Computed values

With DFT-PBE, we obtain for PtZrS4 (P2/m) a reciprocal of the direction-averaged inverse hole effective mass of 0.531 m0.
Calculations on ordered Ge0.1Si0.9 (I-4m2) (under uniaxial strain of +0.8% in the [100] direction) with DFT-PBE yield a reciprocal of the direction-averaged inverse hole effective mass of 0.208 m0.
With DFT-PBE, we obtain for monoclinic NaOH (+1.5% isotropic strain within the (010) plane) (remark: doubtful) a reciprocal of the direction-averaged inverse hole effective mass of 1.358 m0.
With AM05, we obtain for ZnSn2CdO4 (P4mm) (at the lattice parameters of MgSn2ZnO4) a reciprocal of the direction-averaged inverse hole effective mass of 0.553 m0.